First-principles data

Crystal & Symmetry & System & Method & Remark & Hole mass (harmonic mean over directions) [m_e] \\
\hline
monoclinic Zr$_{2}$SbAs$_{3}$S$_{12}$ & Pm, No. 6 & - & DFT (PBE) & doubtful & 1.029 \\
orthorhombic GeSi$_{2}$O$_{6}$ & C222, No. 21 & (100) biaxial strain, ε = -2% & optB88-vdW & doubtful & 2.774 \\